Calculated properties

r²SCAN+rVV10 gives Pt(MeCp)Me3 adsorbed on bare TiN(100) (undissociated, 0.86 molecules/nm²) (remark: partly dissociated, with a bond stretched by over 18%) a shortest interfacial Pt-Ti bond, adsorbate Pt to substrate Ti of 2.40 Å, a largest Pt-C bond length change, adsorbed minus free molecule of 1.988 Å, a largest Δr(C–C) upon adsorption of -0.061 Å and a largest C-H bond length change, adsorbed minus free molecule of 0.026 Å.